1. HF2⁻-induced splitting of the Si–Si linkage in SiH2F-SiH3 (a molecular model of silicon) in water with NH4⁺ present, associative route in 1 M pre-associated etchant with 3 extra explicit solvent waters: ωB97M-V/SMD//B3LYP-D4 (remark: this method missed its lab check) gas-phase electronic component of the free-energy barrier at 25 °C 83.3 kJ/mol, solvation contribution to the Gibbs free energy of activation (implicit solvent, 25 °C) -56.2 kJ/mol, ZPE part of the Gibbs barrier (25 °C) 2.6 kJ/mol, thermal enthalpy contribution to the Gibbs free energy of activation at 25 °C 2.2 kJ/mol, -TΔS term in the Gibbs free energy barrier at 25 °C 40.8 kJ/mol